{"formula": "SiO₂/Si(001) interface (model 4)", "case": "Si dangling bond (backed by three Si, a centre of the Pb family) near the interface, 1.3 Å into the Si from interface 1", "xc": "HSE06", "remark": "one site in one model; shallow levels aren't counted", "preferred charge state for a Fermi level at the Si valence-band edge [e]": 0.00, "q(E_F = E_C), Si [e]": -1}
{"formula": "H_i in the interfacial region of Si₃N₄ on Si(001)", "case": "1.0 Å into the Si from interface 1, bonded to 1 N at charge +1, bonded to 1 Si at charge -1", "xc": "HSE06", "remark": "one site in one model; shallow levels aren't counted", "preferred charge state for a Fermi level at the Si valence-band edge [e]": 1, "q(E_F = E_C), Si [e]": -1}
{"formula": "near-interface trivalent silicon (two Si back bonds, one O back bond), HfO₂ on Si(001)", "case": "0.6 Å into the Si from interface 2, the lower (001) face of Si against HfO2", "xc": "HISS", "remark": "one site in one model; shallow levels aren't counted", "preferred charge state for a Fermi level at the Si valence-band edge [e]": 1, "q(E_F = E_C), Si [e]": -1}
{"formula": "an O vacancy near the interface of Al2O3 on Si(001)", "case": "1.4 Å into the amorphous Al2O3 from interface 1, the upper (001) face of Si against Al2O3, at a site bonded to 2 Al + 1 Si", "xc": "HISS", "remark": "one site in one model; shallow levels aren't counted; a nearby site is lower; a lower state of another sort isn't counted; a lower structure may be missing", "preferred charge state for a Fermi level at the Si valence-band edge [e]": 2, "q(E_F = E_C), Si [e]": 0.00}
{"formula": "interstitial H near the interface of Hf0.5Zr0.5O2/SiO2 on Si(001)", "case": "1.6 Å into the amorphous SiO2 from interface 1, the upper (001) face of Si against SiO2, bonded to 1 Si at charge +1, bonded to 1 Si at charge -1", "xc": "r²SCAN", "remark": "one site in one model; shallow levels aren't counted; probably a metastable form; its depth differs with its charge", "preferred charge state for a Fermi level at the Si valence-band edge [e]": 1, "q(E_F = E_C), Si [e]": -1}
{"formula": "H_i in the interfacial region of Si₄O₅N₂ on Si(001)", "case": "0.5 Å into the Si from interface 2, bonded to 1 N at charge +1, bonded to 1 Si at charge -1", "xc": "TASK", "remark": "one site in one model; shallow levels aren't counted; its depth differs with its charge", "preferred charge state for a Fermi level at the Si valence-band edge [e]": 1, "q(E_F = E_C), Si [e]": -1}
{"formula": "H_i in the interfacial region of Si₂N₂O on Si(001)", "case": "4.3 Å into the amorphous Si2N2O from interface 2, bonded to 1 N at charge +1, bonded to 2 Si at charge -1", "xc": "TASK", "remark": "one site in one model; shallow levels aren't counted; its depth differs with its charge", "preferred charge state for a Fermi level at the Si valence-band edge [e]": 1, "q(E_F = E_C), Si [e]": -1}
{"formula": "O vacancy with added H near the interface of La-doped HfO2/SiO2 on Si(001)", "case": "0.2 Å into the amorphous HfO2 from interface 2, the first interface of SiO2 with HfO2", "xc": "HSE06", "remark": "one site in one model; shallow levels aren't counted; the passivant doesn't stay bonded at the defect; includes a wider rearrangement of the stack; its depth differs with its charge", "preferred charge state for a Fermi level at the Si valence-band edge [e]": 3, "q(E_F = E_C), Si [e]": 1}